Crystal & Symmetry & Theory & Energy of formation [eV/atom] \\
\hline
Ni$_{2}$SbTe & P$\bar{3}$m1 & r2SCAN meta-GGA & -0.15 \\
AgAuInGaO4 & P21/m & HSE06 hybrid DFT & -1.10 \\
Ba$_{2}$Zr$_{2}$Al$_{7}$Te & P$\bar{3}$m1 & r2SCAN meta-GGA & -0.67 \\
Cu$_{6}$TaO$_{8}$Cl & Fm$\bar{3}$m & r2SCAN+U+rVV10 & -1.31 \\